Simulation summary

We ran r²SCAN+U on tetragonal GeV2MoO10 (P4/n) and found that its theoretical energy gap Eg of the lithium-filled host is 1.05 eV.